Simulation summary

tetragonal LaMnOSb (P4/nmm, #129) was studied in r2SCAN+rVV10, where its formation energy per atom equals -2.04 eV/atom.